First-principles data

orthorhombic Ti3Mo2Pt [Cmmm], (010) face, 19.9 Å slab | HSE06 (remark: doubtful: it includes the strain energy of another functional's geometry) | surface energy per unit area: 2.36 J m-2
hexagonal YCuSi [P6_3/mmc], (11-20) face, 6.1 Å slab | r2SCAN+D3(BJ)-ATM | DOS near EF (about ±0.2 eV): 0.778 states/eV per atom
tetragonal NbPt3Al2 [P4/mmm], (101) face, 10.9 Å slab | HSEsol+SOC | work function φ: 4.58 eV
WSTe, neutral Te vacancy in a sheet, 48-atom cell | r2SCAN (remark: doubtful) | E_vac − E_CBM: 4.93 eV
LaAu2Ge2 [I4/mmm], Cu substituting for Au, 1 in 10 | r2SCAN+rVV10 | DOS near EF (about ±0.4 eV): 0.268 states/eV per atom
Sr2ZnAsBi [P21/m], neutral Zn-on-Bi antisite, 30-atom cell | optB88-vdW (remark: doubtful: a missing or small moment may come from starting with too little spin, or none) | cell spin magnetic moment: 0.000 Bohr magnetons | largest atomic spin magnetic moment: 0.000 Bohr magnetons
tetragonal RbCuCl3 (rubidium copper trichloride) [I4/mmm], (100) face, 6.8 Å slab | HISS | calculated minimum vertical band gap: 1.071 eV
KTlCdSnTe4 [I222], (001) surface, 12.7 Å film | PBEsol | E_vac − E_CBM: 4.31 eV
orthorhombic K2H2AlOF5 [Cmcm], germanium-on-aluminum substitution, substitution level 1/4 | r2SCAN+rVV10 (remark: doubtful: it relaxed to a cell whose proportions differ from the given one's by over 8%) | cell spin magnetic moment: 1 Bohr magnetons | largest atomic spin magnetic moment: 0.291 Bohr magnetons
trigonal RuAgF6 [P-31c], oxygen-on-fluorine substitution, O doping level: 8.33% | PBEsol | cell spin magnetic moment: 3 Bohr magnetons | largest atomic spin magnetic moment: 1.652 Bohr magnetons
hexagonal MgYAl [P6_3/mmc], (10-10) face, 17.4 Å slab | LDA (remark: doubtful: it includes the strain energy of another functional's geometry) | surface energy per unit area: 1.59 J m-2
orthorhombic SiTe (silicon monotelluride) [Cmc2_1], atomically thin sheet, 1-layer | HISS+SOC | ionization potential: 5.07 eV
Ba5Nb4O15 [P-3m1] | PBEsol | calculated band gap Eg: 2.73 eV; vs expt.: band gap = 3.85 eV (layered perovskite)
orthorhombic Ca2Au3Zn4Al [C222], cadmium-on-zinc substitution (site 1 of 3), substitution level 1/12 | r2SCAN | DOS near EF (about ±0.4 eV): 0.392 states/eV per atom
rhombohedral ScZr3Ru4 [R-3m], niobium-on-scandium substitution, substitution level 1/4 | GAM (remark: doubtful: it includes the strain energy of another functional's geometry) | ΔE_sub: 0.24 eV
tetragonal ZrTi2V2N5 [I4/mmm] | OFR2 (remark: doubtful: it includes the strain energy of another functional's geometry) | formation energy per atom: -1.62 eV/atom